First-principles data

r²SCAN gives a (11-1)-oriented surface of Pb2MoO5 in C2/m (outermost layer Pb, subsurface O) a γ_surf of 0.2 J/m². r2SCAN with HSE06 band edges predicts that a Sr antisite on the Sc site in orthorhombic Sr2ScGaO5 (remark: further charges may be stable) has an acceptor ionization energy (0/-) of 1.09 eV and an E_CBM - E(0/-) of 3.42 eV. r2SCAN with HSE06 band edges predicts that N on Ga's site in InGaN2 in Pmc21 has an emission FWHM at room temperature for hole capture in charge state 0 of 0.40 eV. r2SCAN with HSE06 band edges gives a substitutional B impurity at the Y site in cubic Y2O3 in Ia-3 (site 8a at 0 0 0, in the growth that favours it most) (remark: further charges may be stable) an E_f(q = +4, EF = E_VBM) of 0.25 eV, an E_f(q = +3, EF = E_VBM) of 0.82 eV, an E_f(q = +2, EF = E_VBM) of 1.70 eV, an E_f(q = +1, EF = E_VBM) of 1.81 eV and an E_f(q = 0, EF = E_VBM) of 3.19 eV. HSE gives a substitutional P impurity at the Si site complexed with a substitutional La impurity at the Hf site in zircon-type HfSiO4 a metastable acceptor ionization energy (0/-) of 6.77 eV, a metastable E_CBM - E(0/-) of 0.47 eV, a metastable E(-/2-) - E_VBM of 5.08 eV and a metastable E_CBM - E(-/2-) of 2.16 eV. r2SCAN+rVV10 gives a (010)-oriented surface of KCeSiS4 in P2_1/m (outermost layer half a layer of S, subsurface KCeSiS2) a m_loc of the uppermost Ce sites of 1.00 Bohr magnetons. In experiments on SiC (cubic, F-43m), the ionisation energy is 7 eV (photoemission threshold). HSE predicts that a (100)-oriented surface of 3C-SiC (outermost layer C, subsurface Si, from the bulk band edges) has an ionization energy of 6.4 eV. r2SCAN with HSE06 band edges predicts that a substitutional La impurity at the Ba site in dolomite-type BaTi(BO3)2 (remark: further charges may be stable; The perfect crystal gains by a distortion that a defect or a carrier set off in another calculation, so it is probably unstable at 0 K, and these numbers are for the undistorted form) has an E(+/0) - E_VBM of 3.35 eV and a donor ionization energy (+/0) of 0.89 eV. r2SCAN+rVV10 gives a (001)-oriented surface of BaMg2Bi2 in I4/mmm (outermost layer half a layer of Ba, subsurface Bi) a γ_surf of 0.5 J/m². r2SCAN+rVV10 with HSE06 band edges predicts that a substitutional F impurity at the O site in Te2SeO7 in Pmn2_1 (site 2a at 0 0.1 0.13) has an E(+/-) - E_VBM of 1.51 eV and an E_CBM - E(+/-) of 3.04 eV. r2SCAN+rVV10 with HSE06 band edges predicts that a substitutional Se impurity at the Te site in BiSiTe3 in P-31m (in the growth that favours it most) has an E_f(q = 0, EF = E_VBM) of 0.07 eV, an E_f(q = -1, EF = E_VBM) of 1.47 eV and an E_f(q = -2, EF = E_VBM) of 2.41 eV. r²SCAN gives a (001)-oriented surface of Sr2CoN2 in I4/mmm (outermost layer Sr, subsurface N, from the bulk band edges) an ionization energy of 2.3 eV. r²SCAN predicts that a disordered solid solution of Mn0.5Zn0.5Ni in Pm-3m has a ⟨dNN(Mn–Ni)⟩ of 2.50 Å and a ⟨dNN(Zn–Ni)⟩ of 2.49 Å. r2SCAN+rVV10 gives a (001)-oriented surface of TbZrSb in I4/mmm (outermost layer Tb, subsurface Sb) a γ_surf of 1.1 J/m². r²SCAN gives a (100)-oriented surface of ZnAl2O4 spinel (outermost layer half a layer of Zn, subsurface 2 O, from the bulk band edges) an electron affinity (EA) of 1.8 eV. r2SCAN with HSE06 band edges gives interstitial Nd in NdB3O6 in C2/c (in the growth that favours it most) an E_form (EF at midgap) of 6.48 eV.